| Crystal | Symmetry | System | Method | Remark | Result |
|---|---|---|---|---|---|
| ScNbCo4 | F-43m | - | PBEsol+DMFT | - | maximum long-time d-shell magnetic moment in the paramagnetic phase 0.226 Bohr magnetons; highest instantaneous on-site magnetic moment of the d electrons 1.774 Bohr magnetons; mass enhancement factor 1.416 |
| TiBaP2O8 | P-3m1, No. 164 | - | PBEsol | - | cell volume per atom 14 Å³ per atom |
| NbAl2C2 | R-3m | - | HSE06 | without LO-TO splitting | highest Γ-point phonon frequency 637 cm^-1 |
| Zn2Ni2NbTi | P-3m1, No. 164 | uniaxial strain ε = -1% along [1-100] | PBEsol | - | calculated energy band gap 0.0 eV |